We ran HSE06 on MnRhAsO (P4/nmm, tetragonal) and found that its DOS within ~0.4 eV of EF is 0.162 states/eV per atom and its largest atomic spin magnetic moment is 4.076 μ_B.

We ran r²SCAN+SOC on Ta2Nb4C3 (Cm) and found that its DOS within ~0.4 eV of EF is 0.344 states/eV per atom.

In the lab, Mn4N (Pm-3m) shows an ordered moment of 4 μB (for Mn, corner site). We ran vdW-DF-cx on manganese nitride (Mn4N) (Pm-3m, cubic) (remark: doubtful) and found that its DOS within ~0.4 eV of EF is 0.954 states/eV per atom, its spin polarization near the Fermi level is 43.01 % and its largest atomic spin magnetic moment is 3.040 μ_B.

We ran PBEsol on the Lu-Pd-Cu compound Lu2PdCu (Pmc21, orthorhombic) and found that its DOS within ~0.4 eV of EF is 0.606 states/eV per atom, its VRH shear modulus G is 33.25 GPa, its isotropic Young's modulus in the Voigt–Reuss–Hill (VRH) scheme is 89.21 GPa, its max. Γ phonon freq. (computed cell) is 168.4 cm^-1, its νH is 0.341 and its aggregate compressional wave velocity VP is 3.562 km/s.

When a neutral Pt vacancy defect (site 1 of 4) in Pt-Cu-In compound Pt9Cu2In (P4/mmm, tetragonal) (supercell size: 24 atoms) is calculated with vdW-DF3-opt1, the DOS within ~0.4 eV of EF is 0.860 states/eV per atom.

When a neutral Pt vacancy in Mn2PtNi5 (Pbam) (32-atom cell) is calculated with r²SCAN, the DOS within ~0.4 eV of EF is 0.693 states/eV per atom, the spin polarization near the Fermi level is -39.16 %, the total magnetic moment per cell is 44.59 μ_B and the largest atomic spin magnetic moment is 3.795 μ_B.

We ran PBEsol on zirconium niobium nitride (ZrNbN2) (P63mc, hexagonal) and found that its DOS within ~0.4 eV of EF is 0.389 states/eV per atom.

When a substitutional Ba impurity at the Sr site in strontium calcium nitride (SrCaN4) (C2, monoclinic) (1-in-4 replacement) is calculated with r²SCAN, the DOS within ~0.4 eV of EF is 0.455 states/eV per atom.

When Co substituting for Pt in A15 Mo3Pt (Pm-3n) (1 in 8) is calculated with SCAN+rVV10, the DOS within ~0.4 eV of EF is 0.973 states/eV per atom, the spin polarization near the Fermi level is -6.41 %, the total magnetic moment per cell is 2.783 μ_B and the largest atomic spin magnetic moment is 1.845 μ_B.

We ran TM on IrCu (Pmmn) and found that its DOS within ~0.4 eV of EF is 0.878 states/eV per atom.

We ran r²SCAN on a substitutional Co impurity at the As site (5-fold site) in Y2Ni4GeAs3 (P-4m2, tetragonal) (dopant: Co, 16.7%) and found that its DOS within ~0.4 eV of EF is 0.539 states/eV per atom, its spin polarization near the Fermi level is -13.93 %, its total magnetic moment per cell is 2.921 μ_B and its largest atomic spin magnetic moment is 1.985 μ_B.

We ran vdW-DF on Pb substituting for Al in TiNb2Ru4Al (R-3m) (1 in 4) and found that its DOS within ~0.4 eV of EF is 0.770 states/eV per atom.

We ran PBEsol on a neutral Fe vacancy defect in Ti-Fe-Al compound TiFe2Al (P4/mmm, tetragonal) (supercell size: 32 atoms) and found that its DOS within ~0.4 eV of EF is 0.960 states/eV per atom, its spin polarization near the Fermi level is -30.39 %, its total magnetic moment per cell is 4.293 μ_B and its largest atomic spin magnetic moment is 1.079 μ_B.

We ran HSE06 on a neutral Cu-on-Ge antisite in CuTiGe (P63mc) (36-atom cell) and found that its DOS within ~0.4 eV of EF is 0.305 states/eV per atom.

When titanium palladium germanide (TiPdGe) (P-62m, hexagonal) is calculated with rev-vdW-DF2, the DOS within ~0.4 eV of EF is 0.664 states/eV per atom.

When P substituting for Se in Cu3AsSe4 (P-43m) (25% P) is calculated with LDA (VWN), the DOS within ~0.4 eV of EF is 0.472 states/eV per atom.

When a substitutional Sc impurity at the Y site in yttrium rhodium tin silicide (Y3Rh9Sn3Si2) (P-62m, hexagonal) (1-in-6 replacement) is calculated with r²SCAN+SOC, the DOS within ~0.4 eV of EF is 0.278 states/eV per atom.

We ran PBEsol on the Ba-Ca-Sr-Cd compound Ba3CaSr4Cd8 (R3m, rhombohedral) and found that its DOS within ~0.4 eV of EF is 0.882 states/eV per atom, its VRH shear modulus G is 9.55 GPa, its isotropic Young's modulus in the Voigt–Reuss–Hill (VRH) scheme is 23.86 GPa, its C11 is 47.69 GPa, its C12 is 16.83 GPa and its C13 is 9.74 GPa.

When a substitutional Se impurity at the S site (site 10 of 10) in tantalum tungsten sulfide (Ta2W3S10) (P1, triclinic) (1-in-20 replacement) is calculated with HSE06+D3(BJ), the DOS within ~0.4 eV of EF is 0.224 states/eV per atom.

We ran PBEsol on a substitutional Cu impurity at the Pt site in Co-Pt compound Co7Pt (Fm-3m, cubic) (1-in-4 replacement) and found that its DOS within ~0.4 eV of EF is 1.134 states/eV per atom, its spin polarization near the Fermi level is -63.36 %, its total magnetic moment per cell is 47.64 μ_B and its largest atomic spin magnetic moment is 1.784 μ_B.

When the V-Ir-Au compound V6IrAu (Pm-3, cubic) is calculated with HSE06, the DOS within ~0.4 eV of EF is 0.772 states/eV per atom, the VRH shear modulus G is 114.7 GPa, the isotropic Young's modulus in the Voigt–Reuss–Hill (VRH) scheme is 295.8 GPa, the C11 is 455.4 GPa, the C12 is 124.5 GPa and the C44 is 89.36 GPa.

When the Sc-Ni-Cu compound ScNiCu (I4mm, tetragonal) is calculated with r²SCAN, the DOS within ~0.4 eV of EF is 0.683 states/eV per atom.

When a neutral Ca vacancy defect in barium calcium tantalum oxide (BaCaTa2O6) (P4/mmm, tetragonal) (supercell size: 40 atoms) is calculated with HSE06, the DOS within ~0.4 eV of EF is 0.194 states/eV per atom.

When the Ta-W-Mo compound Ta3W2Mo3 (R-3m, rhombohedral) is calculated with r²SCAN+rVV10+SOC, the DOS within ~0.4 eV of EF is 0.523 states/eV per atom.

When a substitutional Ba impurity at the La site in magnesium lanthanum iridium germanide (MgLaIr2Ge2) (P-3m1, trigonal) (1-in-6 replacement) is calculated with r²SCAN, the DOS within ~0.4 eV of EF is 0.468 states/eV per atom.

When scandium selenide (Sc3Se) (I-4, tetragonal) is calculated with r²SCAN, the DOS within ~0.4 eV of EF is 1.092 states/eV per atom.

We ran r²SCAN on a substitutional Si impurity at the Ge site (5-fold site) in nickel zirconium germanide (Ni2ZrGe2) (P4/nmm, tetragonal) (1-in-16 replacement) and found that its DOS within ~0.4 eV of EF is 0.497 states/eV per atom.

When MnCoZn2 (Pmmm) is calculated with r²SCAN, the DOS within ~0.4 eV of EF is 0.462 states/eV per atom, the spin polarization near the Fermi level is -41.65 % and the largest atomic spin magnetic moment is 3.418 μ_B.

When a substitutional Si impurity at the C site in scandium carbide (Sc2C) (P-3m1, trigonal) (1-in-9 replacement) is calculated with HSE12, the DOS within ~0.4 eV of EF is 0.507 states/eV per atom.

We ran PBEsol on a substitutional Lu impurity at the Ti site in MoSi2-type Ti2Pd (I4/mmm, tetragonal) (1-in-18 replacement) and found that its DOS within ~0.4 eV of EF is 0.789 states/eV per atom.

When a substitutional Zr impurity at the Ta site in titanium tantalum germanide (TiTaGe) (I4/mmm, tetragonal) (1-in-10 replacement) is calculated with PBEsol, the DOS within ~0.4 eV of EF is 0.645 states/eV per atom.

When Al substituting for B in Pt3B (P2221) (1 in 8) is calculated with vdW-DF2, the DOS within ~0.4 eV of EF is 0.486 states/eV per atom.